Relaxed structures from a DFT study of the reaction CH3CH2OH* → CH2CH2OH* + H* on Ir(111) precovered with 2.9 PF3 per nm²

They can include metastable forms and reference structures, such as a clean host or a free molecule. Learned potentials proposed many of the starting structures, and made any amorphous part.

A slab (F9Ir96P3), relaxed in rev-vdW-DF2 with the first 64 atoms held:
108
Lattice="10.9144 0 0 -5.4572 9.4522 0 0 0 27.5" pbc="T T F"
Ir 1.364 0.788 6
Ir 4.093 0.788 6
Ir 6.822 0.788 6
Ir 9.55 0.788 6
Ir 0 3.151 6
Ir 2.729 3.151 6
Ir 5.457 3.151 6
Ir 8.186 3.151 6
Ir -1.364 5.514 6
Ir 1.364 5.514 6
Ir 4.093 5.514 6
Ir 6.822 5.514 6
Ir -2.729 7.877 6
Ir 0 7.877 6
Ir 2.729 7.877 6
Ir 5.457 7.877 6
Ir 0 0 8.228
Ir 2.729 0 8.228
Ir 5.457 0 8.228
Ir 8.186 0 8.228
Ir -1.364 2.363 8.228
Ir 1.364 2.363 8.228
Ir 4.093 2.363 8.228
Ir 6.822 2.363 8.228
Ir -2.729 4.726 8.228
Ir 0 4.726 8.228
Ir 2.729 4.726 8.228
Ir 5.457 4.726 8.228
Ir -4.093 7.089 8.228
Ir -1.364 7.089 8.228
Ir 1.364 7.089 8.228
Ir 4.093 7.089 8.228
Ir 0 1.575 10.456
Ir 2.729 1.575 10.456
Ir 5.457 1.575 10.456
Ir 8.186 1.575 10.456
Ir -1.364 3.938 10.456
Ir 1.364 3.938 10.456
Ir 4.093 3.938 10.456
Ir 6.822 3.938 10.456
Ir -2.729 6.301 10.456
Ir 0 6.301 10.456
Ir 2.729 6.301 10.456
Ir 5.457 6.301 10.456
Ir -4.093 8.665 10.456
Ir -1.364 8.665 10.456
Ir 1.364 8.665 10.456
Ir 4.093 8.665 10.456
Ir 1.364 0.788 12.684
Ir 4.093 0.788 12.684
Ir 6.822 0.788 12.684
Ir 9.55 0.788 12.684
Ir 0 3.151 12.684
Ir 2.729 3.151 12.684
Ir 5.457 3.151 12.684
Ir 8.186 3.151 12.684
Ir -1.364 5.514 12.684
Ir 1.364 5.514 12.684
Ir 4.093 5.514 12.684
Ir 6.822 5.514 12.684
Ir -2.729 7.877 12.684
Ir 0 7.877 12.684
Ir 2.729 7.877 12.684
Ir 5.457 7.877 12.684
Ir 2.73 0.009 14.912
Ir 5.462 0.005 14.887
Ir 8.194 0.011 14.914
Ir 1.375 2.352 14.913
Ir 4.091 2.357 14.916
Ir 6.831 2.358 14.916
Ir 9.544 2.35 14.914
Ir 0.003 4.713 14.896
Ir 2.742 4.718 14.888
Ir 5.461 4.731 14.916
Ir 8.183 4.719 14.887
Ir -1.37 7.092 14.899
Ir 1.378 7.093 14.896
Ir 4.109 7.086 14.912
Ir 6.815 7.083 14.913
Ir -5.451 9.448 14.886
Ir 0.012 1.562 17.069
Ir 5.469 1.559 17.068
Ir 4.092 3.942 17.067
Ir 6.845 3.932 17.068
Ir -1.349 3.955 17.069
Ir 1.367 3.952 17.073
Ir -2.69 6.293 17.073
Ir 0.016 6.292 17.075
Ir 2.716 6.292 17.068
Ir -1.337 8.634 17.069
Ir 1.358 8.644 17.074
Ir -4.088 8.665 17.071
Ir 4.114 8.655 17.069
Ir 2.742 1.568 17.304
Ir 8.2 1.565 17.303
Ir 5.473 6.293 17.304
P 2.745 1.57 19.458
P 8.199 1.563 19.458
P 5.477 6.289 19.458
F 8.838 0.348 20.223
F 3.435 0.387 20.227
F 1.375 1.566 20.228
F 6.829 1.614 20.226
F 8.93 2.72 20.227
F 3.428 2.761 20.223
F 6.143 5.087 20.222
F 4.111 6.313 20.231
F 6.189 7.462 20.225
